DFT results

| compound | space group | method | result |
|---|---|---|---|
| Al<sub>3</sub>Ir<sub>2</sub>Y<sub>2</sub> | C2/m, no. 12 | r²SCAN | C<sub>44</sub> 95.6 GPa; C<sub>55</sub> 69.5 GPa; C<sub>66</sub> 41.1 GPa; C<sub>15</sub> 0.8 GPa; C<sub>25</sub> -3.4 GPa; C<sub>35</sub> 33.1 GPa |
| KLuO<sub>7</sub>P<sub>2</sub> | P2<sub>1</sub>/c, no. 14 | r²SCAN | C<sub>11</sub> 49.1 GPa; C<sub>12</sub> 21.6 GPa; C<sub>13</sub> 17.7 GPa; C<sub>22</sub> 94.3 GPa; C<sub>23</sub> 14.9 GPa; C<sub>33</sub> 102 GPa |